DFT results

rhombohedral O3 Ti1 V1 (R-3, #148) was studied in r2SCAN meta-GGA, where its net magnetic moment μ equals 0.00 μB/atom. Within r2SCAN meta-GGA, ScRh3As (I4mm) is found to have a net magnetic moment μ of 0.00 μB/atom.